Simulation summary

Crystal & Space group & Functional & Density of states at the Fermi level [per eV per atom] \\
\hline
Zn3Ag2Zr & No. 123 & r2SCAN & 0.39 \\
Al3Zn2La & No. 191 & r2SCAN & 0.49 \\
IrRh2Fe & No. 119 & r2SCAN & 0.71 \\
Pt3Ni3Mo2 & No. 71 & r2SCAN & 0.80 \\